Calculated properties

With r2SCAN+rVV10, we obtain for the reaction Al* + 3 F* + 2 HNMe2(g) → Al vacancy + AlF(NMe2)2(g) + 2 HF(g) at a top Al atom (originally bonded to 3 F and 3 O) on fluorinated α-Al₂O₃(0001) with 10.2 F/nm² (in a rebuilt form of the surface, 1.37 nm² cell) (remark: this method missed its lab check on which materials etch; the starting site has a lower form; the surface has many rebuilt forms, and lower ones may exist) an overall ΔE per removed atom of 6.74 eV.
Calculations on the reaction Sc* + 3 F* + Hacac(g) → Sc vacancy + ScF2(acac)(g) + HF(g) at a top Sc atom (originally bonded to 5 F) on ScF₃(100) (5-fold-coordinated site) (1.62 nm² cell) with HSE06-D3(BJ)//r2SCAN+rVV10 (remark: r2SCAN+rVV10 missed its lab check on which materials etch; the vacancy's form may be peculiar to r2SCAN+rVV10) yield an overall ΔE per removed atom of 4.90 eV.
With rev-vdW-DF2//r2SCAN+rVV10, we obtain for the reaction Y* + 3 F* + Hacac(g) → Y vacancy + YF2(acac)(g) + HF(g) at a top Y atom (originally bonded to 8 F) on (010) facet of YF₃ (1.66 nm² cell) (remark: r2SCAN+rVV10 missed its lab check on which materials etch) an overall ΔE per removed atom of 4.85 eV.
With rev-vdW-DF2//r2SCAN+rVV10, we obtain for the reaction Hf* + 4 F* + 2 Sn(acac)2(g) → Hf vacancy + HfF2(acac)2(g) + 2 SnF(acac)(g) at a top Hf atom (originally bonded to 6 F) on (100) facet of HfF₄ (1.52 nm² cell) (remark: r2SCAN+rVV10 missed its lab check on which materials etch) an overall ΔE per removed atom of 1.82 eV.
Calculations on the etch reaction NiCl2(s) + 2 H2O(g) → Ni(OH)2(g) + 2 HCl(g) of solid NiCl₂ (R-3m) with rev-vdW-DF2//r2SCAN+rVV10 (remark: only r2SCAN+rVV10 has a lab check's verdict) yield an overall ΔE per removed atom of 3.51 eV.
With RPBE//r2SCAN+rVV10, we obtain for the reaction Zn* + 2 F* + 2 H(Me2amd)(g) → Zn vacancy + Zn(Me2amd)2(g) + 2 HF(g) (Me2amd = N,N'-dimethylacetamidinate) at a top Zn atom (originally bonded to 5 F) on ZnF2(110) (1.65 nm² cell) (remark: r2SCAN+rVV10 missed its lab check on which materials etch) an overall ΔE per removed atom of 2.16 eV.
With ωB97M-V//r2SCAN+rVV10, we obtain for the reaction Al* + 3 F* + 3 H(Me2amd)(g) → Al vacancy + Al(Me2amd)3(g) + 3 HF(g) (Me2amd = N,N'-dimethylacetamidinate) at a top Al atom (originally bonded to 4 F and 2 O) on amorphous AlOF (in a rebuilt form of the surface, 1.39 nm² cell) (remark: r2SCAN+rVV10 missed its lab check on which materials etch; one site of one small amorphous model) an overall ΔE per removed atom of 6.34 eV.
With RPBE//r2SCAN+rVV10, we obtain for the reaction La* + 3 F* + 2 THF(g) → La vacancy + LaF3(THF)2(g) at a top La atom (originally bonded to 9 F) on (0001) facet of LaF₃ (1.33 nm² cell) (remark: not checked against measurements) an overall ΔE per removed atom of 1.91 eV.
Calculations on the reaction Al* + 3 F* + 2 HNMe2(g) → AlF(NMe2)2(g) + 2 HF(g) at the added Al atom (originally bonded to 5 F) on α-AlF₃ (011̄2) surface with one additional AlF₃ unit on it (1.92 nm² cell) with rev-vdW-DF2//r2SCAN+rVV10 (remark: r2SCAN+rVV10 missed its lab check on which materials etch) yield an overall ΔE per removed atom of 4.76 eV.
Calculations on the reaction Ga* + 3 F* + pyridine(g) → Ga vacancy + GaF3(py)(g) (py = pyridine) at a top Ga atom (originally bonded to 3 F and 2 O) on β-Ga₂O₃(010) slab with a fluorinated surface holding 11.6 F per nm² (1.37 nm² cell) with rev-vdW-DF2//r2SCAN+rVV10 (remark: not checked against measurements; the surface is metastable, as it has a lower form) yield an overall ΔE per removed atom of 2.31 eV.
Calculations on the etch reaction 1/2 In2O3(s) + 3 HCl(g) + 2 THF(g) → InCl3(THF)2(g) + 1.5 H2O(g) of bulk In2O3 (Ia-3) with r2SCAN+rVV10 yield an overall ΔE per removed atom of -2.08 eV.
Calculations on the etch reaction ZrF4(s) + CO(g) → ZrF4(CO)(g) of solid ZrF₄ (C2/c) with RPBE//r2SCAN+rVV10 (remark: only r2SCAN+rVV10 has a lab check's verdict) yield an overall ΔE per removed atom of 0.27 eV.
With HSE06-D3(BJ)//r2SCAN+rVV10, we obtain for the reaction In* + 3 F* + 3 Ga(NMe2)3(g) → In vacancy + In(NMe2)3(g) + 3 GaF(NMe2)2(g) at a top In atom (originally bonded to 6 F) on (011̄2) facet of InF₃ (1.17 nm² cell) (remark: r2SCAN+rVV10 missed its lab check on which materials etch) an overall ΔE per removed atom of 4.42 eV.
Calculations on the reaction Mg* + 2 F* + SiI4(g) → Mg vacancy + MgFI(g) + SiFI3(g) at a top Mg atom (originally bonded to 5 F) on (110) facet of MgF₂ (1.58 nm² cell) with r2SCAN+rVV10 (remark: this method missed its lab check on which materials etch) yield an overall ΔE per removed atom of 5.35 eV.
With rev-vdW-DF2//r2SCAN+rVV10, we obtain for the reaction Hf* + 4 F* + 4 Sn(acac)2(g) → Hf vacancy + Hf(acac)4(g) + 4 SnF(acac)(g) at a top Hf atom (originally bonded to 5 F and 1 O) on a-HfO₂ surface, F surface density 6.7 nm⁻² (1.19 nm² cell) (remark: r2SCAN+rVV10 missed its lab check on which materials etch; one patch of a glass that a learned potential made; the surface is metastable, as it has a lower form) an overall ΔE per removed atom of 2.71 eV.
With r2SCAN+rVV10, we obtain for the reaction Hf* + 4 F* + 4 SiBr4(g) → Hf vacancy + HfBr4(g) + 4 SiFBr3(g) at a top Hf atom (originally bonded to 6 F) on amorphous HfF₄ model (1.39 nm² cell) (remark: this method missed its lab check on which materials etch; one site of one small amorphous model) an overall ΔE per removed atom of 1.56 eV.